Simulation summary

Task: estimate the r2SCAN+rVV10 result for AlMeCl2 adsorbed on amorphous SiO2 with 4.1 OH per nm² (molecular adsorption, coverage 0.69 nm⁻²) (remark: this method missed its lab check; one small patch, and a learned potential made the glass; counts from the monomer, though the vapour can be largely dimers; the surface is metastable, as it has a lower form).
Answer: ΔE$_{ads}$ (negative means binding) -1.74 eV